Calculated properties

Within r²SCAN+rVV10, Rb2UPo3 [C2/m] is found to have a mean Bader charge (Rb) of 0.76 e, a mean Bader charge (U) of 1.67 e and a mean Bader charge (Po) of -1.06 e.
Within r²SCAN, tetragonal LaRu4P3 [No. 123] is found to have a mean Bader basin volume (La) of 20.8 Å³, a mean Bader basin volume (Ru) of 15.7 Å³ and a mean Bader basin volume (P) of 15.2 Å³.
rhombohedral Li4Sn3O8 [No. 166] was studied in r²SCAN, where its mean electron mass equals 0.39 m_e.
tetragonal Pr2Pt2In [No. 127] was studied in r²SCAN, where its electrons per atom (filled shells, Pr 5d) equals 2.1, its band centre from the Fermi level (filled shells, Pr 5d) equals -2.75 eV, its electrons per atom (filled shells, Pt 5d) equals 9.0, its band centre from the Fermi level (filled shells, Pt 5d) equals -3.20 eV, its electrons per atom (filled shells, In 5s) equals 1.3 and its band centre from the Fermi level (filled shells, In 5s) equals -5.54 eV.
Within r²SCAN, RhInBi [F-43m] is found to have a plasma frequency of 5.63 eV, a rms Fermi velocity of 8.20 ×10⁵ m/s and a resistivity times mean free path of 13.1 ×10⁻¹⁶ Ω m².
trigonal LaAlSi2 [No. 164] was studied in r²SCAN, where its reflectance (450 nm) equals 48 %, its reflectance (550 nm) equals 43 %, its reflectance (633 nm) equals 48 % and its reflectance (650 nm) equals 49 %.
rhombohedral Y4RhIr2 [No. 166] was studied in r²SCAN, where its electrons per atom (filled shells, Y 4d) equals 2.0, its band centre from the Fermi level (filled shells, Y 4d) equals -2.33 eV, its electrons per atom (filled shells, Rh 4d) equals 8.4, its band centre from the Fermi level (filled shells, Rh 4d) equals -2.27 eV, its electrons per atom (filled shells, Ir 5d) equals 8.1 and its band centre from the Fermi level (filled shells, Ir 5d) equals -2.55 eV.
monoclinic Ni2Pd8Ag [No. 12] was studied in r²SCAN, where its log moment slope with log volume equals 0.33 and its hydrostatic bulk modulus equals 168 GPa.